We ran r²SCAN+rVV10 on RbBr in Cmcm and found that its D$_{calc}$ is 3.76 g cm⁻³, its decomposition energy ΔE$_d$ (compound minus competing phases) is 19 meV per atom and its cohesive energy is 3.12 eV/atom. Experiment gives RbBr (Fm-3m) a cohesive energy of 3.05 eV per atom. Experiment gives RbBr (face-centred cubic, Fm-3m) a density of 3.35 g/cm³.
When a $\mathrm{Cu_{i}}$ center in monoclinic Sc$_4$Ca$_3$O$_9$ in C2/m is calculated with the study of a defect (r²SCAN, against HSE06's band edges), the defect formation enthalpy at mid-gap E$_F$ under the growth conditions most favourable to the defect is 1.75 eV and the formation energy of interstitial Cu at mid-gap, referenced to elemental Cu is 1.75 eV.
We ran r2SCAN on tetragonal CdTi$_2$Sb$_3$ in P$\bar{4}$m2 and found that its net magnetization is 0.00 μB/atom.
When Cs3NaW2S8 in P-3m1 is calculated with r2SCAN, the calculated smallest direct band-gap energy E$_g$,dir is 2.37 eV and the calculated electronic band gap E$_g$ with SOC included is 2.35 eV.
We ran r²SCAN+rVV10 on chalcopyrite InGaP2 in I-42d (face: (0 0 1)) and found that its contribution of {001} to the surface area of the equilibrium crystal shape (ECS) is 0.0 %.
We ran r2SCAN on orthorhombic GaScO$_3$ in Pnma and found that its D$_{calc}$ is 5.40 g cm⁻³, its decomposition energy ΔE$_d$ (compound minus competing phases) is 56 meV per atom and its cohesive energy is 5.99 eV/atom.
We ran r2SCAN on orthorhombic Ti$_9$Si$_{12}$Se$_2$S in Imm2 and found that its volume is 15.0 Å^3/atom.
We ran HSE06 on CuHf3V8O24 in P-1 and found that its calculated band gap E$_g$ is 2.40 eV.